Ba2CuNiO4 (space group No. 12), under biaxial strain of -3% in the (001) plane, other dimensions fixed | SevenNet-l3i5+D3(BJ) (machine-learned potential) (remark: without LO-TO splitting) | maximum zone-center phonon frequency (no LO-TO splitting): 601 cm-1
SrLa2S2F4 (space group I4/mmm) | GW (G₀W₀@HSE06) | computed band gap Eg: 3.63 eV
Cs2PtF4Cl2 (space group No. 139), +2% strain along [001], no Poisson relaxation | DFT (r2SCAN) | mean nearest-neighbour distance: 2.340 Å | shortest Cl–neighbor distance in the first coordination shell: 2.317 Å | longest Cl–X distance (X = first-shell neighbor): 2.317 Å
Co2HfGa (space group No. 123), (001) biaxial strain, ε = -3% | r2SCAN-L | electronic density of states near the Fermi level (within about 0.2 eV): 0.499 states/eV per atom | mean magnitude of the group velocity on the Fermi surface: 3.731 10⁵ m/s | elastic strain energy: 19.49 meV per atom | half-trace of the in-plane stress tensor (compression negative): -8.189 GPa
Ba3MgCd2O6 (space group No. 5) | DFT (r2SCAN) | electron band mass: 0.45 m_e
CrRh4 (space group No. 87) | DFT-PBEsol (remark: without LO-TO splitting) | maximum zone-center phonon frequency (no LO-TO splitting): 234 cm-1
LiLa2O3H (space group No. 71) | WC | V/N: 12.2 Å³ per atom
Ti2MoSn (space group Cmcm) | DFT (LDA) | electronic density of states near the Fermi level (within about 0.2 eV): 0.481 states/eV per atom